First-principles data

## B20 NiSi (P213), +2.4% uniaxial strain along [111]
HSEsol results
average DOS within approximately ±0.2 eV of the Fermi level: 0.238 states/eV per atom
energy relative to the unstrained structure: 4.393 meV per atom
uniaxial stress (tension positive): 4.849 GPa

## Ru₂CuAl₃ (P3m1, no. 156)
r²SCAN results
average DOS within approximately ±0.2 eV of the Fermi level: 0.541 states/eV per atom
intraband plasma frequency ω_p (isotropic average): 3.464 eV
unscreened plasma energy in the basal plane: 4.167 eV
intraband plasma energy for polarisation parallel to the c axis: 1.128 eV
ρ × λ (directional average): 16.77 10⁻¹⁶ Ω m²
ρλ figure of merit for basal-plane transport: 11.83 10⁻¹⁶ Ω m²

## HfP2 (P6/mmm)
r²SCAN results
average DOS within approximately ±0.2 eV of the Fermi level: 0.561 states/eV per atom
mean Fermi velocity ⟨v_F⟩: 8.207 10⁵ m/s

## LaRuGe₂ (R-3m, no. 166), lattice parameters set to LaNiGe₂ values
HSE06 results
average DOS within approximately ±0.2 eV of the Fermi level: 0.426 states/eV per atom
mean Fermi velocity ⟨v_F⟩: 5.630 10⁵ m/s